DFT results

Compound & Symmetry & Theory & Bulk modulus under hydrostatic loading [GPa] \\
\hline
Pr₂Ni₂I & Cmcm, orthorhombic & r²SCAN+rVV10 & 57.4 \\